a learned potential, on a structure that it relaxed and DFT didn't gives Ga2ZnIr3 in P4/mmm (partner: Cu(111)) a work of adhesion to Cu(111) by a learned potential, on a structure that it relaxed and DFT didn't of 3.34 J/m² and a wetting ratio with Cu(111) by a learned potential, on a structure that it relaxed and DFT didn't of 0.94.